With B3LYP, we obtain for ZrSnS2Se2 (Cm) a computed largest energy gap near the Fermi level of 1.028 eV and a computed HOMO-LUMO gap of 1.028 eV. Calculations on Cu substituting for Mn in FrMnF3 (Pm-3m) (1 in 6) with DFT-PBEsol yield a computed largest energy gap near the Fermi level of 0.632 eV and a computed HOMO-LUMO gap of 0.632 eV. Calculations on Mg2TiO4 (P4122) with hybrid DFT (HSE06) yield a computed largest energy gap near the Fermi level of 5.180 eV and a computed HOMO-LUMO gap of 5.180 eV. With BEEF-vdW, we obtain for Y substituting for Ag in AgBC4N4 (P-43m) (1 in 4) a computed largest energy gap near the Fermi level of 3.428 eV and a computed HOMO-LUMO gap of 0.412 eV.